Li2InGaTe2Se2 (C2)
functional: HSE06
computed bandgap: 2.58 eV